DFT results

Formula	Case	Theory	e²qQ/h for ⁶⁹Ga [MHz]	Atomic spin population (Voronoi partitioning) [electrons]
GaN	indium–manganese complex (In_Ga–Mn_Ga), charge +2, spin 1, about C1 symmetry, nucleus: Ga with 4 N at 1.92 to 2.04 Å, 3.24 Å from the atom with the most spin, mean of 2 alike	r²SCAN on HSE06 geometries	31.8	0.009